Al2YLa (P4/mmm) was studied in DFT (PBEsol), where its compression modulus equals 61 GPa.